Calculated properties

TASK run on oxygen vacancy (V_O) close to the interface between amorphous Al2O3 and amorphous In3GaZn2O8, z = 3.9 Å into a-In3GaZn2O8 (z = 0 at interface 1), bonding neighbors: 1 Ga, 2 In, 1 Zn (remark: one site in one model; one charge is only metastable; the glass itself may hold the carrier; the defect moves or rebonds away from this site; not converged with the cell's size; a lower structure may be missing; the same calculation in HSE06 missed its lab check) finished: (+2/0) charge transition level above the a-In3GaZn2O8 VBM = 2.37 eV
TASK run on defect complex of an oxygen vacancy and an added hydrogen atom near the a-HfO2/a-In3GaZn2O8 heterointerface, distance from interface 1 into the amorphous In3GaZn2O8: 2.9 Å (remark: one site in one model; the glass itself may hold the carrier; the passivant doesn't stay bonded at the defect; includes a wider rearrangement of the stack; its depth differs with its charge; the same calculation in HSE06 missed its lab check) finished: (+3/+1) charge transition level above the a-In3GaZn2O8 VBM = 1.78 eV